Simulation summary

Q: What does r2SCAN+rVV10 give for K$_{6}$MnTe$_{4}$ in P6$_{3}$mc?
A: The number of electrons in occupied 3p states per K atom is 6.0, the band center ε_3p − E$_{VBM}$ of occupied K states is -13.96 eV, the number of electrons in occupied 3d states per Mn atom is 5.4, the band center ε_3d − E$_{VBM}$ of occupied Mn states is -2.60 eV, the number of electrons in occupied 5s states per Te atom is 1.8 and the band center ε_5s − E$_{VBM}$ of occupied Te states is -9.61 eV.

Q: What does r2SCAN give for ZrTi$_{2}$Ni$_{3}$PdAs$_{4}$ in Pm?
A: The number of electrons in occupied 4d states per Zr atom is 3.1, the DOS-weighted average of E − E$_{F}$ over occupied Zr 4d states is -3.10 eV, the number of electrons in occupied 3d states per Ti atom is 3.0, the DOS-weighted average of E − E$_{F}$ over occupied Ti 3d states is -2.33 eV, the number of electrons in occupied 3d states per Ni atom is 8.9 and the DOS-weighted average of E − E$_{F}$ over occupied Ni 3d states is -2.26 eV.

Q: What does r2SCAN give for Sc$_{3}$Mg$_{3}$In$_{2}$ in Pm?
A: The number of electrons in occupied 3d states per Sc atom is 2.0, the DOS-weighted average of E − E$_{F}$ over occupied Sc 3d states is -1.31 eV, the number of electrons in occupied 5s states per In atom is 1.4, the DOS-weighted average of E − E$_{F}$ over occupied In 5s states is -5.92 eV, the number of electrons in occupied 5p states per In atom is 3.2 and the DOS-weighted average of E − E$_{F}$ over occupied In 5p states is -2.23 eV.

Task: estimate the r2SCAN result for Ta$_{3}$Ru$_{2}$ in P4/mmm.
Answer: number of electrons in occupied 5d states per Ta atom 3.9, DOS-weighted average of E − E$_{F}$ over occupied Ta 5d states -3.12 eV, number of electrons in occupied 4d states per Ru atom 7.3 and DOS-weighted average of E − E$_{F}$ over occupied Ru 4d states -3.62 eV

Q: What does r2SCAN give for NiPt$_{5}$Ag$_{2}$ in I4/mmm?
A: The number of electrons in occupied 3d states per Ni atom is 8.7, the DOS-weighted average of E − E$_{F}$ over occupied Ni 3d states is -2.16 eV, the number of electrons in occupied 5d states per Pt atom is 9.0, the DOS-weighted average of E − E$_{F}$ over occupied Pt 5d states is -3.24 eV, the number of electrons in occupied 4d states per Ag atom is 9.8 and the DOS-weighted average of E − E$_{F}$ over occupied Ag 4d states is -4.42 eV.

Task: estimate the r2SCAN+rVV10 result for Cs2RbGaSb2 in Ibam.
Answer: number of electrons in occupied 4p states per Ga atom 2.0, number of electrons in occupied 5s states per Sb atom 1.6, band center ε_5s − E$_{VBM}$ of occupied Sb states -8.14 eV, number of electrons in occupied 5p states per Sb atom 4.2 and band center ε_5p − E$_{VBM}$ of occupied Sb states -1.19 eV

Task: estimate the r2SCAN result for Sc$_{3}$SbPO in P2$_{1}$/m.
Answer: number of electrons in occupied 3d states per Sc atom 1.7, DOS-weighted average of E − E$_{F}$ over occupied Sc 3d states -3.30 eV, number of electrons in occupied 5s states per Sb atom 1.6, DOS-weighted average of E − E$_{F}$ over occupied Sb 5s states -9.81 eV, number of electrons in occupied 5p states per Sb atom 4.1 and DOS-weighted average of E − E$_{F}$ over occupied Sb 5p states -2.82 eV

Q: What does r2SCAN give for zavaritskite (BiOF)?
A: The number of electrons in occupied 2p states per F atom is 5.7 and the band center ε_2p − E$_{VBM}$ of occupied F states is -3.27 eV.

Q: What does r2SCAN give for Mg$_{14}$NiZn in Amm2?
A: The number of electrons in occupied 3d states per Ni atom is 9.1, the DOS-weighted average of E − E$_{F}$ over occupied Ni 3d states is -1.33 eV, the number of electrons in occupied 3d states per Zn atom is 10 and the DOS-weighted average of E − E$_{F}$ over occupied Zn 3d states is -7.50 eV.

Q: What does r2SCAN give for Ac$_{2}$VN$_{3}$ in C2/c?
A: The number of electrons in occupied 6d states per Ac atom is 1.5, the DOS-weighted average of E − E$_{F}$ over occupied Ac 6d states is -3.30 eV, the number of electrons in occupied 5f states per Ac atom is 0.4, the DOS-weighted average of E − E$_{F}$ over occupied Ac 5f states is -3.41 eV, the number of electrons in occupied 3d states per V atom is 3.3 and the DOS-weighted average of E − E$_{F}$ over occupied V 3d states is -3.63 eV.

Q: What does r2SCAN give for Ca$_{2}$PtGe in P2$_{1}$/m?
A: The number of electrons in occupied 5d states per Pt atom is 9.3, the DOS-weighted average of E − E$_{F}$ over occupied Pt 5d states is -3.23 eV, the number of electrons in occupied 4s states per Ge atom is 1.6, the DOS-weighted average of E − E$_{F}$ over occupied Ge 4s states is -8.56 eV, the number of electrons in occupied 4p states per Ge atom is 3.8 and the DOS-weighted average of E − E$_{F}$ over occupied Ge 4p states is -2.27 eV.

Q: What does r2SCAN+U give for CrVO5 in Pnma?
A: The number of electrons in occupied 3d states per Cr atom is 3.9, the band center ε_3d − E$_{VBM}$ of occupied Cr states is -5.18 eV, the number of electrons in occupied 3d states per V atom is 2.9, the band center ε_3d − E$_{VBM}$ of occupied V states is -3.45 eV, the number of electrons in occupied 2p states per O atom is 4.7 and the band center ε_2p − E$_{VBM}$ of occupied O states is -3.73 eV.

Task: estimate the r2SCAN+rVV10 result for C$_{12}$H$_{12}$F$_{3}$NO$_{3}$S in P1.
Answer: number of electrons in occupied 2p states per C atom 2.7, band center ε_2p − E$_{VBM}$ of occupied C states -4.52 eV, number of electrons in occupied 1s states per H atom 0.7, band center ε_1s − E$_{VBM}$ of occupied H states -4.85 eV, number of electrons in occupied 2p states per O atom 4.7 and band center ε_2p − E$_{VBM}$ of occupied O states -3.05 eV

Q: What does r2SCAN+U give for Li$_{5}$CrCl$_{8}$ in Cmmm?
A: The number of electrons in occupied 3d states per Cr atom is 4.5, the band center ε_3d − E$_{VBM}$ of occupied Cr states is -1.86 eV, the number of electrons in occupied 3p states per Cl atom is 5.6 and the band center ε_3p − E$_{VBM}$ of occupied Cl states is -1.60 eV.

Q: What does r2SCAN+rVV10 give for Na$_{3}$LaY$_{2}$Te$_{6}$ in C2/m?
A: The number of electrons in occupied 5p states per Te atom is 4.8 and the band center ε_5p − E$_{VBM}$ of occupied Te states is -1.64 eV.

Q: What does r2SCAN give for MnCoSi in P-62m?
A: The number of electrons in occupied 3d states per Mn atom is 5.7, the DOS-weighted average of E − E$_{F}$ over occupied Mn 3d states is -3.24 eV, the number of electrons in occupied 3d states per Co atom is 8.0, the DOS-weighted average of E − E$_{F}$ over occupied Co 3d states is -2.72 eV, the number of electrons in occupied 3p states per Si atom is 3.2 and the DOS-weighted average of E − E$_{F}$ over occupied Si 3p states is -4.67 eV.